Computed values

| Crystal | Symmetry | Theory | Remark | Result |
|---|---|---|---|---|
| ZnFeP2O8 | P21/m, #11 | r²SCAN+U | - | formation energy -2.04 eV/atom |
| lanthanum yttrium silver antimonide LaYAg2Sb4 | P4mm, #99 | r²SCAN+rVV10 | - | volume 25.3 Å³/atom |
| Ba-Sr-Ca compound Ba2Sr5Ca2 | C2/m, #12 | DFT (r2SCAN) | - | field gradient Vzz (Ba) 3.57 ×10²¹ V/m²; field gradient's asymmetry (Ba) 0.83; quadrupole coupling size (Ba) 20.4 MHz; highest NQR line (Ba) 11.3 MHz |
| AlSrGeH | P3m1, #156 | DFT (r2SCAN) | - | electron mass (in the ab plane) 0.22 m_e; electron mass (along c) 1.4 m_e |
| Sc3PtC | Pm-3m | DFT (r2SCAN) | - | plasma frequency 2.71 eV; rms Fermi velocity 2.39 ×10⁵ m/s; resistivity times mean free path 19.4 ×10⁻¹⁶ Ω m² |
| C12H12BrP | C2/m, #12 | r²SCAN+rVV10 | - | elastic constant (C46) 1.4 GPa |
| Hf2W2C3 | C2/m | DFT (r2SCAN) | metallic, and in good metals electrons carry most of the heat | bulk over shear modulus 1.99; longitudinal sound speed 5.15 km/s; transverse sound speed 2.83 km/s; mean sound speed 3.15 km/s; Debye temperature 401 K; minimum lattice thermal conductivity 1.1 W/(m K) |
| manganese indium tantalum oxide MnInTaO6 | P42nm, #102 | r²SCAN+U | - | mean Bader charge (Mn) 2.08 e; mean Bader charge (In) 2.04 e; mean Bader charge (Ta) 3.04 e; mean Bader charge (O) -1.19 e |
| copper iron sulfide Cu3FeS4 | I-42m, #121 | DFT (r2SCAN) | - | electrons per atom (filled shells, Cu 3d) 9.6; band centre from the Fermi level (filled shells, Cu 3d) -2.47 eV; electrons per atom (filled shells, Fe 3d) 6.2; band centre from the Fermi level (filled shells, Fe 3d) -3.84 eV; electrons per atom (filled shells, S 3p) 4.9; band centre from the Fermi level (filled shells, S 3p) -3.66 eV |
| Pt-Sn compound Pt7Sn | Fm-3m, #225 | DFT (r2SCAN) | - | plasma frequency 4.26 eV; rms Fermi velocity 3.12 ×10⁵ m/s; resistivity times mean free path 9.09 ×10⁻¹⁶ Ω m² |
| Na4CoO4 | P-1 | hybrid DFT (HSE06) | - | sizes of the largest moments within atomic spheres (Co) 3.08 μB; sizes of the largest moments within atomic spheres (O) 0.38 μB |
| palladium platinum antimonide PdPt3Sb2 | C2/m, #12 | DFT (r2SCAN) | - | nearest neighbours (Pt–Sb) 2.63 Å; nearest neighbours (Pd–Sb) 2.71 Å |